DFT results

Compound & Symmetry & System & Method & Lattice constant a [Å] & Lattice constant c [Å] & Density [g/cm³] & Mean distance to the nearest neighbour [Å] & Shortest distance from Si to its first shell of neighbours [Å] & Longest distance from Si to its first shell of neighbours [Å] \\
\hline
trigonal SnSiO$_4$ & P312 & (0001) in-plane biaxial strain of +3% & r²SCAN & 5.458 & 18.84 & 2.880 & 1.764 & 1.603 & 1.647 \\